Simulation summary

single gas-phase pair of neutral Ne and Hf atoms, lowest-energy state found, with respect to the isolated atoms
functional: scalar-relativistic MP2
remark: not checked against measurements
V(r = 0.25 Å): 6886.2 eV
V(r = 0.3 Å): 4437.7 eV
V(r = 0.35 Å): 2936.6 eV
V(r = 0.4 Å): 2017.4 eV
V(r = 0.45 Å): 1432.9 eV
V(r = 0.5 Å): 1041.0 eV

single gas-phase pair of neutral La and Bi atoms, lowest-energy state found, with respect to the isolated atoms
functional: scalar-relativistic ωB97M-V
remark: not checked against measurements
V(r = 0.4 Å): 9724.8 eV
V(r = 0.45 Å): 6859.4 eV
V(r = 0.5 Å): 4987.0 eV
V(r = 0.6 Å): 2742.2 eV
V(r = 0.7 Å): 1593.6 eV
V(r = 0.8 Å): 979.0 eV

single gas-phase pair of neutral K and Nb atoms, lowest-energy state found, with respect to the isolated atoms
functional: scalar-relativistic PBE0
remark: not checked against measurements
V(r = 1.2 Å): 57.18 eV
V(r = 1.3 Å): 38.58 eV
V(r = 1.4 Å): 26.13 eV
V(r = 1.5 Å): 17.63 eV
V(r = 1.6 Å): 11.83 eV
V(r = 1.8 Å): 5.270 eV

single gas-phase pair of neutral Sn and Cs atoms, lowest-energy state found, with respect to the isolated atoms
functional: scalar-relativistic LDA
remark: not checked against measurements
V(r = 2.4 Å): 0.890 eV
V(r = 2.6 Å): -0.132 eV
V(r = 2.8 Å): -1.009 eV
V(r = 3 Å): -1.471 eV

single gas-phase pair of neutral Na and Bi atoms, lowest-energy state found, with respect to the isolated atoms
functional: scalar-relativistic LDA
remark: not checked against measurements; lacks spin-orbit coupling, which matters here
V(r = 2.6 Å): -1.360 eV

single gas-phase pair of neutral Y and La atoms, lowest-energy state found, with respect to the isolated atoms
functional: scalar-relativistic ωB97M-V
remark: not checked against measurements
V(r = 2.4 Å): -1.012 eV

single gas-phase pair of neutral Br and Rb atoms, lowest-energy state found, with respect to the isolated atoms
functional: scalar-relativistic MP2
remark: not checked against measurements
V(r = 1.2 Å): 82.53 eV
V(r = 1.3 Å): 56.89 eV
V(r = 1.4 Å): 40.04 eV
V(r = 1.5 Å): 28.79 eV
V(r = 1.6 Å): 20.52 eV
V(r = 1.8 Å): 9.021 eV

an isolated pair of neutral Be and Os atoms, lowest electronic state found, relative to the separate atoms
functional: scalar-relativistic Hartree-Fock
remark: not checked against measurements; lacks spin-orbit coupling, which matters here
V(r = 1.3 Å): 10.38 eV
V(r = 1.4 Å): 6.430 eV
V(r = 1.5 Å): 3.896 eV
V(r = 1.6 Å): 2.297 eV
V(r = 1.8 Å): 0.461 eV